Computed values

Crystal & Space group & Case & Theory & Work function [eV] \\
\hline
Ta7Ni6 & R-3m & (01-12) surface, no spin & r²SCAN & 4.42 \\
Mo$_{3}$Ti & Immm & (114) slab & r²SCAN & 4.12 \\
Co2ZnSi & P4/mmm & (103) surface, no spin & GGA-PBEsol & 4.73 \\
Pt$_{7}$ScCa$_{2}$As$_{3}$ & I-4m2 & (116) slab & r²SCAN & 4.51 \\